DFT results

Formula; Symmetry; Case; Functional; Remark; Result
baddeleyite (zirconia); -; gallium-hafnium pair (Ga_Zr–Hf_Zr), charge 0, spin 1/2, about C1 symmetry, nucleus: O with 3 Zr at 2.03 to 2.18 Å, 2.93 Å from the atom with the most spin; DD-PBE0 on HSE06 geometries; a lower, rearranged state exists; "isotropic part of the ¹⁷O hyperfine tensor -3.86 MHz; ¹⁷O anisotropic hfi parameter (A∥ − a)/2 -4.76 MHz; quadrupolar coupling constant χ of oxygen-17 -0.98 MHz; Voronoi spin population of the atom 0.026 electrons"
ferroelectric orthorhombic hafnium oxide; -; lanthanum-on-hafnium substitution (La_Hf), charge 0, spin 1/2, about C1 symmetry, nucleus: O with 3 Hf at 2.11 to 2.24 Å and 1 La at 2.43 Å, 4.66 Å from the atom with the most spin; HSE06 hybrid DFT; "a lower, rearranged state exists; the electron may be partly the host's own"; "isotropic part of the ¹⁷O hyperfine tensor -3.77 MHz; ¹⁷O anisotropic hfi parameter (A∥ − a)/2 -2.97 MHz; quadrupolar coupling constant χ of oxygen-17 -1.60 MHz; η_EFG 0.87; Voronoi spin population of the atom 0.017 electrons; s-projected spin magnetization within the atom's PAW sphere 0.001 electrons"
sapphire (alumina); -; interstitial iridium atom (Ir_i), charge +2, spin 1/2, about Ci symmetry, nucleus: O with 4 Al at 1.90 to 2.15 Å and 1 Ir at 2.03 Å, 2.03 Å from the atom with the most spin, mean of 4 alike; DD-PBE0 on HSE06 geometries; -; "isotropic part of the ¹⁷O hyperfine tensor -3.81 MHz; ¹⁷O anisotropic hfi parameter (A∥ − a)/2 -1.57 MHz; quadrupolar coupling constant χ of oxygen-17 -3.98 MHz; Voronoi spin population of the atom 0.004 electrons"
HZO; Pc; fluorine-magnesium pair (F_O–Mg_Hf), polar orthorhombic phase, Hf and Zr in alternate (001) planes, charge 0, spin 1/2, on the O site with 1 Hf and 2 Zr at a mean 2.11 Å, about C1 symmetry, nucleus: O with 2 Zr at 2.05 to 2.15 Å and 1 Hf at 2.13 Å, 2.78 Å from the atom with the most spin; PBEsol on HSE06 geometries; this charge is never the stable one; "isotropic part of the ¹⁷O hyperfine tensor -3.91 MHz; ¹⁷O anisotropic hfi parameter (A∥ − a)/2 -4.33 MHz; quadrupolar coupling constant χ of oxygen-17 1.88 MHz; Voronoi spin population of the atom 0.025 electrons"
beta-gallium oxide; C2/m; cadmium-on-gallium substitution (Cd_Ga), charge 0, spin 1/2, on the Ga site with 6 O at a mean 2.00 Å, about C1 symmetry, nucleus: O with 2 Ga at 1.81 to 1.90 Å and 1 Cd at 2.17 Å, 3.42 Å from the atom with the most spin; DD-PBE0 on HSE06 geometries; -; "isotropic part of the ¹⁷O hyperfine tensor -4.98 MHz; ¹⁷O anisotropic hfi parameter (A∥ − a)/2 -8.84 MHz; quadrupolar coupling constant χ of oxygen-17 4.38 MHz; Voronoi spin population of the atom 0.050 electrons"
anatase TiO2; I41/amd; F on O's site next to N on O's site, charge +1, spin 1/2, about Cs symmetry, nucleus: O with 3 Ti at 1.92 to 2.00 Å, 3.05 Å from the atom with the most spin, mean of 2 alike; PBEsol on HSE06 geometries; this charge is never the stable one; "isotropic part of the ¹⁷O hyperfine tensor -1.78 MHz; ¹⁷O anisotropic hfi parameter (A∥ − a)/2 -2.95 MHz; quadrupolar coupling constant χ of oxygen-17 0.88 MHz; Voronoi spin population of the atom 0.019 electrons"
cubic yttrium oxide; Ia-3; germanium-zirconium pair (Ge_Y–Zr_Y), charge +1, spin 1/2, on the Y site with 6 O at a mean 2.28 Å and the Y site with 6 O at a mean 2.28 Å, about C1 symmetry, nucleus: O with 1 Zr at 2.00 Å and 2 Y at 2.21 to 2.30 Å, 3.04 Å from the atom with the most spin; PBEsol on HSE06 geometries; this charge is never the stable one; "isotropic part of the ¹⁷O hyperfine tensor -25.7 MHz; ¹⁷O anisotropic hfi parameter (A∥ − a)/2 -5.55 MHz; Voronoi spin population of the atom 0.053 electrons"